Simulation summary

Formula & Symmetry & Case & Functional & Remark & Result \\
\hline
zinc blende BP & #216 & Na$_\text{i}$, with the pure elements as reservoirs & r2SCAN with HSE06 band edges & a lower state may be missing; not checked against measurements & formation energy with Fermi level in mid gap 5.21 eV; most stable charge with Fermi level in mid gap 1 e \\
zircon (ZrSiO$_{4}$) & - & P$_\text{Si}$ & r2SCAN with HSE06 band edges + a polaron self-interaction correction & a charge may not be stable; this method missed its lab check on levels & zero phonon line (hole capture at charge 0) 5.47 eV; relaxation energy (hole capture at charge 0) 0.76 eV; mean phonon energy (hole capture at charge 0) 94 meV; lower bound on the Huang Rhys factor (hole capture at charge 0) 8.0; classical barrier to nonradiative capture (hole capture at charge 0) 7.30 eV; emission width at 300 K (hole capture at charge 0) 0.65 eV \\
gaseous Mo(NtBu)(NH2)⁺ & - & triplet, cation of: amido(tert-butylimido)molybdenum & B2GP-PLYP-D3(BJ)//ωB97X-D3(BJ) & the singlet is spin-contaminated, so the true gap is probably about twice this; spin-contaminated & electronic energy of the singlet relative to the triplet 0.08 eV \\
Ru(0001), with a full layer of H in fcc hollows & - & MoCl5 adsorbed, 1.01 nm² cell & transition-state theory on r2SCAN+rVV10 & not checked against measurements; another reaction may be faster; crowded by its periodic images; the adsorbed molecule is an ion & Arrhenius activation energy of molecular desorption (250 °C) 0.72 eV; log10 of the prefactor of molecular desorption in s⁻¹ (250 °C) 16.7; log10 of the rate constant of molecular desorption in s⁻¹ (150 °C) 8.1; log10 of the rate constant of molecular desorption in s⁻¹ (250 °C) 9.8; log10 of the rate constant of molecular desorption in s⁻¹ (350 °C) 10.9; log10 of the rate constant of molecular desorption in s⁻¹ (450 °C) 11.7 \\
a vacancy of O at the 180° domain wall on (010) in polar orthorhombic (Pca21) Hf0.5Zr0.5O2 & - & with the tetragonal pattern reversed and the polar layers in register, which is locally Pbca, cations ordered in planes that alternate along c, charge +1, defect at (0.25, 0.25, 0.25) of the non-polar parent's cell, 4-fold O site, one defect per 53 Å² of wall & PBEsol on r2SCAN+rVV10 geometries & not checked against measurements; uncorrected for its images' field, which can attract the wall & binding energy to the wall (positive if they attract) -0.001 eV; size of its energy difference between the two domains 0.014 eV \\
Y–O bond cleavage in YCl$_{2}$(H$_{2}$O)-OY(OH)$_{2}$(H$_{2}$O) (a cluster model of Y$_{2}$O$_{3}$) by HF$_{2}$⁻ in aqueous solution & - & 3 further explicit waters, etchant at 1 mol/L, a path on which the metal first binds the new group & ωB97M-V/SMD//B3LYP-D4 & this method missed its lab check; the change with temperature is unreliable; the metal has fewer neighbors than in many solids, so may react far more easily than its film; the metal may hold too few waters; ωB97M-V's barriers on metals are below measured ones; forms with a further bridge, which can be much lower, were left out & Gibbs energy barrier at 80 °C (largest rise from the reactants or any minimum reached first) 52.8 kJ/mol; log10 of the Eyring rate per bond in s⁻¹ (80 °C, 1 mol/L of etchant) 5.1 \\
gas-phase dissociation MgCl(OMe)⁻ → MgCl⁻ + OCH3 & - & - & ωB97M-V//ωB97X-D3(BJ) & not checked against measurements & dissociation energy at 0 K 2.99 eV \\
amorphous indium-gallium oxide (1:1 In:Ga) & - & O atom (bonded to 1 In and 2 Ga; 3.98 Å from the defect) at an O vacancy holding two H (charge 0; as two H on metals; the missing O was bonded to 2 In and 1 Ga; nearest metals Ga at 1.9 Å, In at 2.1 Å, In at 2.2 Å, Ga at 3.6 Å and In at 3.7 Å) & r²SCAN & not checked against measurements; a learned potential made the glass; with the core hole its sign may differ & initial-state O 1s binding-energy shift (relative to its element's mean in the defect-free film) -0.11 eV; initial-state O 1s binding-energy shift (relative to the same atom without the defect) -0.12 eV \\
isolated Ru atom on suspended single-layer h-BN containing a V_B, strained 2% biaxially in tension & - & - & r2SCAN+rVV10 & this method missed its lab check & binding energy (at its deepest site, against the free atom, positive if bound) 8.80 eV; energy relative to the free atom (at the transition state for passing through) -7.22 eV; energy relative to bulk Ru (at its deepest site) -2.13 eV; energy relative to bulk Ru (at the transition state for passing through) -0.55 eV; energy relative to an adatom on the pristine sheet (at its deepest site) -7.72 eV; energy relative to an adatom on the pristine sheet (at the transition state for passing through) -6.15 eV \\
gas-phase dissociation HtBu-amd → CH3C(NH)NC(CH3)3 + tBu & - & parent molecule: N,N'-di-tert-butylacetamidine & r2SCAN-D4//ωB97X-D3(BJ) & not checked against measurements & bond dissociation energy at 0 K 2.87 eV \\
pair of neutral Zr and Bi atoms in vacuum & - & lowest electronic state found, spin-unrestricted & scalar-relativistic r2SCAN & - & expectation value of S² (1.4 Å apart) 3.77; expectation value of S² (1.5 Å apart) 3.77; expectation value of S² (1.6 Å apart) 3.77; expectation value of S² (1.8 Å apart) 3.77; expectation value of S² (2 Å apart) 3.78; expectation value of S² (2.2 Å apart) 0.77 \\
layered hexagonal (held flat) AlN with Gd on 16.7% of the cation sites & - & clamped to the wurtzite phase's (0001) plane at -3% biaxial strain, one quasi-random Al40Gd8N48 cell & HSE06 on r2SCAN+rVV10 geometries & not checked against measurements; 4f levels left out & highest filled level relative to the wurtzite film's (aligned at the anions) 0.73 eV; lowest empty level relative to the wurtzite film's (aligned at the anions) -1.160 eV \\
the gas-phase dissociative ionization e⁻ + SiH(OEt) → SiH⁺ + OEt + 2 e⁻ & - & - & CCSD(T)//ωB97X-D3(BJ) & not checked against measurements; a structure keeps a stray imaginary mode & thermochemical threshold energy at 0 K 12.60 eV \\
4H-SiC & P63mc & B on Si's site next to F on C's site, 4H polytype, charge +2, on the Si site with 4 C at 1.88 to 1.89 Å and the C site with 4 Si at 1.88 to 1.90 Å & r²SCAN & - & Bader charge of C (one atom 2.1 Å from the defect's centre) -2.61 e; Bader charge of C (mean over 2 atoms 2.2 Å from the defect's centre) -2.60 e; Bader charge of Si (mean over 2 atoms 2.6 Å from the defect's centre) 2.77 e; Bader charge of Si (one atom 2.8 Å from the defect's centre) 2.66 e; Bader charge of C (one atom 3.1 Å from the defect's centre) -2.72 e; Bader charge of C (mean over 4 atoms 3.2 Å from the defect's centre) -2.72 e \\
theta-Al$_{2}$O$_{3}$ & - & Vac$_\text{Al}$–Vac$_\text{O}$, charge +1, spin 1, on the Al site with 4 O at a mean 1.77 Å and the O site with 3 Al at a mean 1.83 Å, about C1 symmetry, nucleus: Al with 4 O at 1.76 to 1.79 Å, 6.04 Å from the atom with the most spin & DD-PBE0 on HSE06 geometries & - & quadrupole coupling eQVzz/h of ²⁷Al -6.70 MHz; net spin on the atom (in its Voronoi cell) -0.004 electrons \\
tetragonal (P42/nmc) Hf$_{0.5}$Zr$_{0.5}$O$_{2}$:Sc with Sc at a cation-site fraction of 6.25% and compensating V_O at an O-site fraction of 1.56% & - & clamped to the polar phase's (001) plane at -2% biaxial strain, in its own lowest orientation, one quasi-random Hf15Zr15Sc2O63 cell & r2SCAN+rVV10 & - & mean Born effective charge of Sc 3.98 e; mean Born effective charge of Hf 5.31 e; mean Born effective charge of Zr 5.42 e; mean Born effective charge of O -2.68 e \\
otherwise clean GaN(10-10) & - & band of the Ga-H stretch of GaH bonded to three N (one mode per cell) at the reacting site before the step H* + H* → H2(g) (at two bonded surface atoms (Ga-H and N-H)), 1.3 nm² cell & r2SCAN+rVV10 & - & mean length of the stretching bonds 1.548 Å; Cartesian force constant between the bond's two atoms (along the bond) 13.1 eV/Å² \\
gaseous Zn(SiH3)2⁺ & - & doublet, cation of: bis(silyl)zinc & ωB97X-D3(BJ) & - & Hirshfeld charge on the Zn atom 0.45 e; Hirshfeld charge on each silyl ligand 0.27 e; Hirshfeld spin population on the Zn atom 0.19; Hirshfeld spin population on each silyl ligand 0.41 \\
gaseous AlCl3(C2H4) & - & name: trichloro(ethylene)aluminium & ωB97M-V without VV10//ωB97X-D3(BJ) & - & dipole moment 4.12 D \\
Si2N2O & Cmc21 & Cu on Si's site, charge 0, spin 3/2, about C1 symmetry, nucleus: N with 2 Si at 1.71 Å and 1 Cu at 1.88 Å, 1.88 Å from the atom with the most spin & r2SCAN on HSE06 geometries & in a test radical the isotropic part was over 25% off the all-electron value & isotropic ¹⁴N hyperfine coupling a 16.9 MHz; axial ¹⁴N hyperfine coupling b (A∥ = a + 2b) 4.91 MHz \\
the reaction Al(C2H5)2* + TiI4* → Al(C2H5)2I* + TiI3* on Al-terminated Al3Ti(110) & - & - & harmonic transition-state theory on optB88-vdW//rev-vdW-DF2 & the same calculation in rev-vdW-DF2 missed its lab check on barriers; the saddle is only one stage's, and another may be higher; DFT didn't follow the whole path & log10 of the forward rate constant in s⁻¹ (200 °C, per site at unit coverages) 10.0; log10 of the forward rate constant in s⁻¹ (300 °C, per site at unit coverages) 10.3; log10 of the forward rate constant in s⁻¹ (400 °C, per site at unit coverages) 10.6; log10 of the backward rate constant in s⁻¹ (300 °C, per site at unit coverages) 10.6 \\
monoclinic ZrO$_{2}$ & #14 & Co$_\text{Zr}$, net spin 4 μB at charge +1 and 5 μB at charge 0 & DD-r2SCAN + one-dimensional multiphonon theory with HSE06 coupling & the same atoms are lower as another defect; the spin is unsure; the host also self-traps holes; from an extrapolated curve; other routes probably dominate; such values missed their lab check badly, and real capture can be far faster & direct multiphonon capture cross-section at 300 K (hole capture at charge 0) 3.8e-17 cm² \\
(112) twin boundary in MnP-type NiSi & - & - & GGA-PBEsol & not checked against measurements & work of separation 3.02 J/m² \\
L12 Al3Sc(111) / 4 atomic planes of hcp Ru(0001) / L12 Al3Sc(111) junction & - & listed from the bottom up, matched at 3:13:3 surface cells, strained by up to 1.8%, each crystal's close-packed rows turned from the last one's by 16° then 16°, the two leads aligned & PBEsol + Landauer transport & the same calculation in r2SCAN missed its lab check on sharp joins of pure metals; an idealized interface & specific resistance 2.01 fΩ m²; mean electron reflection probability 52.4 %; Landauer conductance per area 0.2601 ×10¹⁵ S/m² \\